crystal & symmetry & theory & remark & result \\
\hline
AuZrHf2 & P4/mmm & r2SCAN & - & Hf 5d PDOS at E_F (states/eV/Hf atom) 0.88; Zr 4d PDOS at E_F (states/eV/Zr atom) 0.44; Au 5d PDOS at E_F (states/eV/Au atom) 0.058 \\
Zn12Au7Sr2 & P-6 & r2SCAN & - & DOS(E_F) 0.30 per eV per atom \\
Al3Zr3C5 & P63/mmc & r2SCAN & - & real dielectric function ε_1(633 nm) 1.8; imaginary dielectric function ε_2(633 nm) 8.1 \\
IrMg3H5 & C2 & r2SCAN & - & first-neighbor distance r(Ir–H) 1.66 Å; first-neighbor distance r(Mg–H) 1.90 Å \\
NpUCe2N6 & P21/c & r2SCAN & - & occupation n_2p per N atom 3.7; centre of gravity of the occupied N 2p states with respect to the Fermi energy -3.34 eV \\
Sn4CuSr & P21/m & r2SCAN & - & incompressibility 49 GPa \\
Cr2ScNa3Te6 & C2/m & HSE06 & - & calculated band-gap energy 0.90 eV \\
AlGa4IrY & P4/mmm & r2SCAN & - & real dielectric function ε_1(633 nm) -1.6; imaginary dielectric function ε_2(633 nm) 20 \\
HoTlNa2Br6 & R3 & HSE06 & 4f levels left out & calculated band-gap energy 4.89 eV \\
LiTlSeO4 & P63 & r2SCAN & - & average Bader charge of Li 0.91 e; average Bader charge of Tl 0.84 e; average Bader charge of Se 2.99 e; average Bader charge of O -1.19 e \\
PtCoSbO6 & P-31c & r2SCAN+U & - & electronic density of states N(E_F) with SO coupling 0.44 per eV per atom \\
MgSn2O10P2 & Fdd2 & r2SCAN & - & CBM effective mass 0.45 m₀ \\